## Mo2 Nb1 Ta1 [P2/m], under uniaxial strain of +3.6% in the [100] direction
PBEsol results
longest distance from Ta to its first shell of neighbours: 2.902 Å
mean transverse strain: -1.278 %

## Re1 S2 Ta1 Te2 [Imm2], +1.5% biaxial strain parallel to (010)
r2SCAN results
longest distance from Ta to its first shell of neighbours: 2.401 Å
strain normal to the (010) plane: -1.464 %

## ZrTaTi2Si4 [Pmm2]
PBEsol results
longest distance from Ta to its first shell of neighbours: 2.927 Å

## Si4 Ta1 Ti1 [F222], under uniaxial strain of +4.5% in the [100] direction
r2SCAN results
longest distance from Ta to its first shell of neighbours: 2.835 Å
mean transverse strain: -0.594 %

## Nb1 P1 S10 Ta2 [Pmm2], at 1 GPa
PBEsol results
remark: doubtful: the cell's symmetry or starting geometry may have kept it from a lower structure
longest distance from Ta to its first shell of neighbours: 2.654 Å
change in volume: -1.395 %

## Pd1 S2 Se4 Ta2 [C2/m], -1% biaxial strain parallel to (010)
PBE+D3(BJ) results
longest distance from Ta to its first shell of neighbours: 2.719 Å
strain normal to the (010) plane: 0.260 %

## TaNbW2Se8 [Pmm2], -2.4% biaxial strain in the (010) plane
r2SCAN+D3(BJ) results
longest distance from Ta to its first shell of neighbours: 2.563 Å
strain normal to the (010) plane: 0.894 %

## Si8 Ta1 Ti3 [Cm], under uniaxial strain of +2.4% in the [010] direction
PBEsol results
longest distance from Ta to its first shell of neighbours: 2.844 Å
mean transverse strain: -0.648 %

## 1T'-TaTe2 [C2/m], -1.5% biaxial strain in the (001) plane
r2SCAN+D3(BJ) results
longest distance from Ta to its first shell of neighbours: 2.910 Å
strain normal to the (001) plane: 0.714 %

## Ta2O5 (tantalum pentoxide) [Pmmn], under uniaxial strain of +3% in the [001] direction
PBEsol results
longest distance from Ta to its first shell of neighbours: 2.181 Å
mean transverse strain: -0.568 %

## K6TaNbO16 [C2], -3% biaxial strain in the (001) plane
PBE results
longest distance from Ta to its first shell of neighbours: 2.072 Å
strain normal to the (001) plane: 3.008 %

## Mo6 Ta1 W1 [Pm], -1% biaxial strain parallel to (001)
PBEsol results
longest distance from Ta to its first shell of neighbours: 2.782 Å
strain normal to the (001) plane: 0.982 %

## La1 O8 Sc1 Ta2 [Cm], under uniaxial strain of +0.75% in the [001] direction
PBEsol results
longest distance from Ta to its first shell of neighbours: 2.153 Å
mean transverse strain: -0.150 %

## Ta5NbN3 [Cm], -1% biaxial strain in the (001) plane
r2SCAN results
longest distance from Ta to its first shell of neighbours: 2.157 Å
strain normal to the (001) plane: 0.934 %

## Ta2Nb3As5 [C2/m], at 9 GPa
r2SCAN results
longest distance from Ta to its first shell of neighbours: 2.970 Å
change in volume: -6.426 %

## TaNbAsP [Pc], -0.8% biaxial strain in the (010) plane
PBE results
longest distance from Ta to its first shell of neighbours: 2.614 Å
strain normal to the (010) plane: 0.333 %

## Nb1 S5 Ta1 [Imma], at 1 GPa
PBE results
longest distance from Ta to its first shell of neighbours: 2.644 Å
change in volume: -1.322 %

## Ta1 W1 [P2/m], under uniaxial strain of +0.5% in the [100] direction
r2SCAN results
longest distance from Ta to its first shell of neighbours: 3.334 Å
mean transverse strain: -0.183 %

## Ge1 Si1 Ta1 Ti1 [Pmmm], +0.75% biaxial strain parallel to (001)
PBEsol results
longest distance from Ta to its first shell of neighbours: 2.947 Å
strain normal to the (001) plane: -0.704 %

## N2 Nb1 Ta1 [Pmm2], +3% biaxial strain parallel to (001)
PBEsol results
longest distance from Ta to its first shell of neighbours: 2.263 Å
strain normal to the (001) plane: -1.561 %

## C1 N2 Ta1 V2 [Amm2], -1.6% biaxial strain parallel to (001)
r2SCAN results
longest distance from Ta to its first shell of neighbours: 2.186 Å
strain normal to the (001) plane: 0.929 %

## M'-YTaO4 [P2/c], -2.25% biaxial strain in the (001) plane
PBEsol results
longest distance from Ta to its first shell of neighbours: 2.224 Å
strain normal to the (001) plane: 1.582 %

## C1 N1 Ta2 W2 [P2/m], under uniaxial strain of +0.75% in the [100] direction
r2SCAN results
longest distance from Ta to its first shell of neighbours: 2.163 Å
mean transverse strain: -0.301 %

## Nb1 O5 Ta1 [Pmn21], +2.4% biaxial strain parallel to (001)
PBE results
longest distance from Ta to its first shell of neighbours: 2.218 Å
strain normal to the (001) plane: -1.900 %